Simulation summary

Calculations on gaseous MoO2(OEt) (name: ethoxodioxomolybdenum) with ωB97M-V//ωB97X-D3(BJ) yield a Mo 4d share of the extra electron's orbital in the relaxed anion of 62 %, a Mo 5s share of the extra electron's orbital in the relaxed anion of 26 %, a O 2p share of the extra electron's orbital in the relaxed anion of 10 % and a root-mean-square radius of the extra electron's orbital in the relaxed anion of 1.6 Å.
Calculations on gaseous MoCp2H2 (name: bis(cyclopentadienyl)dihydridomolybdenum) with ωB97M-V//ωB97X-D3(BJ) (remark: the ion is at best metastable) yield a Mo 4d share of the extra electron's orbital in the relaxed anion of 61 %, a C 2p share of the extra electron's orbital in the relaxed anion of 32 % and a root-mean-square radius of the extra electron's orbital in the relaxed anion of 1.9 Å.
Calculations on gaseous MoO2F2 (name: difluorodioxomolybdenum) with ωB97M-V//ωB97X-D3(BJ) yield a Mo 4d share of the extra electron's orbital in the relaxed anion of 62 %, a O 2p share of the extra electron's orbital in the relaxed anion of 15 %, a F 2p share of the extra electron's orbital in the relaxed anion of 12 %, a Mo 5s share of the extra electron's orbital in the relaxed anion of 4 %, a share of the extra electron's orbital in the relaxed anion that lies outside the free atoms' occupied shells of 5 % and a root-mean-square radius of the extra electron's orbital in the relaxed anion of 1.4 Å.
With ωB97M-V//ωB97X-D3(BJ), we obtain for gaseous MoF5(OH) (name: pentafluoro(hydroxo)molybdenum) a Mo 4d share of the extra electron's orbital in the relaxed anion of 64 %, a F 2p share of the extra electron's orbital in the relaxed anion of 23 %, a share of the extra electron's orbital in the relaxed anion that lies outside the free atoms' occupied shells of 7 % and a root-mean-square radius of the extra electron's orbital in the relaxed anion of 1.3 Å.
Calculations on gaseous MoF4 (name: molybdenum tetrafluoride) with ωB97M-V//ωB97X-D3(BJ) yield a Mo 4d share of the extra electron's orbital in the relaxed anion of 76 %, a F 2p share of the extra electron's orbital in the relaxed anion of 20 %, a share of the extra electron's orbital in the relaxed anion that lies outside the free atoms' occupied shells of 4 % and a root-mean-square radius of the extra electron's orbital in the relaxed anion of 1.2 Å.
Calculations on gaseous MoCp(CO)(NO) (name: carbonyl(cyclopentadienyl)(nitrosyl)molybdenum) with ωB97M-V//ωB97X-D3(BJ) yield a Mo 4d share of the extra electron's orbital in the relaxed anion of 59 %, a C 2p share of the extra electron's orbital in the relaxed anion of 23 %, a O 2p share of the extra electron's orbital in the relaxed anion of 15 % and a root-mean-square radius of the extra electron's orbital in the relaxed anion of 1.7 Å.
Calculations on gaseous MoOBr4 (name: tetrabromooxomolybdenum) with ωB97M-V//ωB97X-D3(BJ) yield a Mo 4d share of the extra electron's orbital in the relaxed anion of 66 %, a Br 4p share of the extra electron's orbital in the relaxed anion of 32 % and a root-mean-square radius of the extra electron's orbital in the relaxed anion of 1.8 Å.